Calculated properties

Crystal	Case	Method	Remark	Minimum Nb(ads)-Nb(surf) bond distance [angstrom]	Closest Br(ads)–Nb(surf) contact [angstrom]	Largest Nb-Br bond length inside the adsorbate [angstrom]
NbBr5/Si-terminated NbSi2(10-12) with an Nb precoverage of 16.9 nm⁻²	1.53 nm² cell	rev-vdW-DF2	the surface itself rearranges; a bond is so stretched that an adsorbate may be little more than its pieces; the layer rearranges into a lower form than its reference; an adsorbed state may be short-lived; it may split as it lands; the layer is metastable	2.64	2.57	2.65